Calculated properties

Crystal  Space group  System  Method  Remark  Result
θ-Al2O3  C2/m  N on O's site next to Si on Al's site, charge +1, spin 1/2, on the Al site with 4 O at a mean 1.77 Å and the O site with 3 Al at a mean 1.79 Å, about C1 symmetry, nucleus: O with 1 Si at 1.64 Å and 2 Al at 1.97 to 1.98 Å, 2.69 Å from the atom with the most spin  HSE06  the sign means little, as η is near 1  quadrupole coupling eQVzz/h of ¹⁷O -3.92 MHz; field-gradient asymmetry η 0.94
4H-SiC  P63mc  Mg on Si's site next to Mg on Si's site, on the hexagonal site of Si and the quasi-cubic site of Si, net spin 5 μB at charge +1 and 4 μB at charge 0, in a metastable form at charge 0  HSE06  the spin is unsure; such values missed their lab check  emission width at 0 K (electron capture at charge +1) 0.27 eV
bare Ta(110)  -  ordered monolayer of the phosphonic acid C8H19O3P (R-PO(OH)2 → RPO3* + H2, R = octyl), 3.72 molecules per nm², 2 per cell  BEEF-vdW on rev-vdW-DF2 geometries  not checked against measurements  reaction energy per molecule (from the uncoated surface and the gas, negative if favourable) -4.14 eV; work function of the uncoated surface 5.01 eV
Si₃H₈* → SiH₃SiH₂* + SiH₃* on TaSi₂(10-12) with Si termination and a CH₃O precoverage of 7.9 per nm²  -  slab cell with a surface area of 1.53 nm²  harmonic transition-state theory on RPBE//rev-vdW-DF2  the layer has a lower arrangement that the search missed; the surface itself rearranges; counts from the reactant's rearranged layer; the top may be too high, as its layer is in a higher form than the reactant's; the search may have missed a lower arrangement of the layer; may include a further rebuilding of the surface; getting through the layer probably has a higher barrier; only an estimate, as no saddle converged  log10 of the reaction probability per collision from the gas (300 °C, if the layer doesn't block it) -33.7
indium zinc oxide (amorphous, 2 In per 1 Zn)  -  Zn atom (bonded to 4 O at 1.93 to 2.03 Å) (the lower in coupling of 2 such), melt-quench model no. 4, without defects  LAK on r²SCAN geometries  such values missed their lab check; a learned potential made the glass  quadrupole coupling C_Q of ⁶⁷Zn -15.9 MHz
hydroxylated β-Ga2O3(010), with 5.8 terminal OH and 5.8 bridging OH per nm²  -  surface O atom (bonded to Ga, and to W of the adsorbate; 0.3 Å below the adsorbate-free surface's top heavy atom) beside the adsorbed product of the step O-H* + WF6 → O-WF5* + HF, coverage 0.73 per nm²  PBEsol ΔSCF on r²SCAN+rVV10 geometries  its lab check passed, but had no case like this; the product may have lower forms  core-level O 1s binding energy (from the vacuum level of the adsorbate-free surface, calibrated to one measured line) 536.90 eV; core-level O 1s binding-energy shift (relative to the substrate's own line) 1.13 eV
cyclo[CCHCHCHCHCH]_ads → cyclo[CCCHCHCHCH]_ads + H_ads at the iridium (100) surface  -  -  harmonic transition-state theory on optB88-vdW//rev-vdW-DF2  the same calculation in rev-vdW-DF2 missed its lab check on barriers  log10 of the forward rate constant in s⁻¹ (200 °C) 10.4; log10 of the forward rate constant in s⁻¹ (300 °C) 10.9; log10 of the forward rate constant in s⁻¹ (400 °C) 11.3; log10 of the backward rate constant in s⁻¹ (300 °C, per site at unit coverages) 6.9
wurtzite gallium nitride  P6₃mc  substitutional Cd on the Ga site paired with substitutional Fe on the Ga site (Cd_Ga–Fe_Ga), charge -1, spin 5/2, about Cs symmetry, nucleus: Ga with 4 N at 1.94 to 1.95 Å, 3.17 Å from the atom with the most spin, mean of 2 alike, the lower in isotropic coupling's size of 2 such  r²SCAN on HSE06 geometries  -  quadrupole coupling eQVzz/h of ⁶⁹Ga 2.50 MHz; net spin on the atom (in its Voronoi cell) 0.009 electrons
the gas-phase oxidative addition Mo(CH2CHCHCH2)2 + SiH4 → MoH(CH2CHCHCH2)2(SiH3)  -  -  ωB97M-V//ωB97X-D3(BJ)  this method missed its lab check on activation energies; a lower saddle may exist; part of the path wasn't followed, so the barrier may be higher  transition-state enthalpy at 298 K (relative to the separated reactants, triplet path) -18.7 kJ/mol
wurtzite aluminum nitride  -  substitutional Ca on the Al site paired with substitutional Zr on the Al site (Ca_Al–Zr_Al), lowest-energy configuration for each charge state  HSE06  not checked against measurements  change in formation energy at a hydrostatic volume change of -1.5% (charge 0) 410 meV; change in formation energy at a hydrostatic volume change of +1.5% (charge 0) -400 meV; change in formation energy at -2% biaxial strain in the (001) plane (charge 0) 1007 meV; change in formation energy at +2% biaxial strain in the (001) plane (charge 0) -1034 meV; change in formation energy at -1% strain under uniaxial stress along [100] in the most favourable orientation (charge 0) 177 meV; change in formation energy at +1% strain under uniaxial stress along [100] in the most favourable orientation (charge 0) -188 meV
Si₀.₅Ge₀.₅(100)-(2×1):H (one H per dimer atom)  -  etch step (*Si)SiH3 + *Ge-H → *Si-*Ge + SiH4(g) (SiH4 leaving, with a neighbour's H; once the site has reacted with 2 H2), before its 2.35 Å bond breaks, the reacting Si has bonded neighbors H at 1.48, 1.49, 1.49 Å and Si at 2.35 Å, simulation cell area 1.22 nm²  RPBE//r²SCAN+rVV10  r2SCAN+rVV10 missed its lab check on barriers; a lower path may exist; one random arrangement of the alloy  activation barrier 1.79 eV; overall barrier (largest rise from any state to a later one, desorption included) 1.79 eV
indium zinc oxide (amorphous, 1 In per 1 Zn)  -  Zn atom (with a share of the trapped electrons; neighbours O at 1.94 and 1.99 Å; H at 1.88 Å; nearest metal Zn at 2.76 Å; 1.88 Å from the defect) at an O vacancy holding one H (charge -1; as H on metal; the missing O was bonded to 1 In and 2 Zn; nearest metals Zn at 1.8 Å, In at 2.4 Å, Zn at 2.4 Å, In at 3.4 Å and Zn at 3.7 Å)  r²SCAN ΔSCF  not checked against measurements; a learned potential made the glass; it may ionize in a larger cell; metals trap two of the electrons, and in HSE06 such forms are almost never as stable as charge +1; without the cell's charged background, about 0.2 eV higher per unit of positive charge  core-level Zn 2p binding-energy shift (relative to its element's mean in the defect-free film) -0.29 eV
SiH2I2 adsorbed on Si-terminated tetragonal WSi2(112) precovered with 6.4 CH per nm²  -  1.24 nm² cell  rev-vdW-DF2  the surface itself rearranges  longest I-Si bond length within the adsorbate 2.47 Å; Si-H bond length within the adsorbate 1.49 Å
zinc-blende boron nitride  -  Al in an interstitial position (Alᵢ), charge state +1, free-carrier scattering neglected, defect concentration 1 × 10²⁰ cm⁻³  r²SCAN + T-matrix and Boltzmann transport  this method missed its lab check on dopants that give free carriers; the defect's scattering is probably a little low  lattice thermal conductivity at 200 K 325 W/(m K); lattice thermal conductivity at 400 K 202 W/(m K); lattice thermal conductivity at 600 K 183 W/(m K)
low-cristobalite SiO₂(101) (single-silanol coverage: 4.9 nm⁻²)  -  band of the C-H stretch of CH3 bonded to N (2 modes per cell) at the reacting site after the step O-HfCl3* + Me2NNH2 → O-HfCl2(NHNMe2)* + HCl (earlier: HfCl4 binds at O-H and loses Cl as HCl), 1.6 nm² per periodic cell  r²SCAN+rVV10  such values missed their lab check in r2SCAN+rVV10; the product may have lower forms  harmonic wavenumber of the band's lowest mode 3094 cm-1; harmonic wavenumber of the band's highest mode 3101 cm-1
GaSb  F-43m  recoiling Ga atom, bonded to 4 Sb, 144-atom cell at 0 K, kicked about 3° off [100], 53° from pointing at a bonded neighbour, on a line that passes 2.0 Å from the Sb atom 4.7 Å ahead  r²SCAN molecular dynamics  not checked against measurements; from the kinematics of one head-on collision with a free atom  minimum H ion energy to give the threshold recoil (for any lasting damage) 222 eV; minimum He ion energy to give the threshold recoil (for any lasting damage) 60.9 eV; minimum B ion energy to give the threshold recoil (for any lasting damage) 26.9 eV; minimum F ion energy to give the threshold recoil (for any lasting damage) 18.6 eV; minimum Ar ion energy to give the threshold recoil (for any lasting damage) 13.5 eV; minimum As ion energy to give the threshold recoil (for any lasting damage) 12.5 eV
gaseous W(OH)4Br  -  -  ωB97M-V//ωB97X-D3(BJ)  -  ground-state spin multiplicity 2
bixbyite indium(III) oxide  -  substitutional Se on the O site (Se_O), net magnetization 1 μB (q = +5), 0 μB (q = +4)  r2SCAN  it has rearranged away from the named sites; one charge is never the lowest (negative U); an unsure charge correction; one charge would lose its carrier to a band; the host itself traps this carrier about as well; this method missed its lab check  transition level above valence band (+5/+4) -0.52 eV; transition level below conduction band (+5/+4) 2.18 eV
single Mn atom adsorbed at an A-type, square-microfaceted step of Pd(111)  -  -  transition-state theory on r²SCAN+rVV10 with PBEsol's prefactor  this method missed its lab check on barriers; the slab's magnetism may be an artefact  rate per path of hopping along the step's foot (25 °C) 1.7e+06 s⁻¹; rate per path of hopping along the step's foot (100 °C) 3.3e+07 s⁻¹; rate per path of hopping along the step's foot (250 °C) 9.7e+08 s⁻¹; rate per path of hopping along the step's foot (400 °C) 6.2e+09 s⁻¹
Ti₂AlC  P6₃/mmc  Cd diffusing by the vacancy mechanism, substitutional on the Al site, paired with V_Al  RPBE on r²SCAN geometries  the same calculation in r2SCAN missed its lab check; diffusion in real samples may be far faster  activation energy of diffusion with equilibrium vacancies (against bulk Al) 3.44 eV
hydroxylated monoclinic ZrO2(-111), with 2.3 terminal OH, 2.3 bridging OH and 2.3 H2O per nm²  -  etch step HF(g) → F (on 1 Zr) + H (on 1 O) (HF splitting its H-F bond, starting over Zr and O), 1.33 nm² cell  r²SCAN+rVV10  not checked against measurements  adsorption energy before reaction (negative if bound) -0.82 eV; reaction energy (from the separated reactants to the product) -1.63 eV; energy of the same dissociation (from the separated reactants to its lowest product found, which may be bonded otherwise than in the equation) -1.70 eV
β-silicon nitride  -  substitutional Hf on the Si site (Hf_Si), defect charge -2, conc. 1E20 cm-3, temp. 300 K, relaxation-time approx., w/o free-carrier scattering  r²SCAN + T-matrix and Boltzmann transport  this method missed its lab check on dopants that give free carriers; the defect's scattering is probably a little low; this method makes the pure crystal's conductivity far too high  phonon frequency (below which 50% of the heat is carried) 2.6 THz; phonon mean free path (below which 50% of the heat is carried) 83 nm
CH₃CH₂CH adsorbate on D0₂₃-type ZrAl₃(110), Al termination  -  -  rev-vdW-DF2  -  net Bader charge on the adsorbate -1.39 e; work function change on adsorption (one adsorbate per 1.47 nm²) 0.05 eV; highest harmonic wavenumber of the adsorbate 2993 cm-1
Ta at the CSL interface of Ru(0001) with two graphene layers  -  area per solute 0.82 nm², commensurate at 13:16 surface cells, twist angle of 13.9°, in-plane strains of -1% and -1% in the graphene  rev-vdW-DF2  the same calculation in r2SCAN missed its lab check; an idealized interface, with no sites tried inside the graphene  Rice-Wang change in the work of separation per solute atom (negative if embrittling) (solute on the graphene fracture surface) 7.85 eV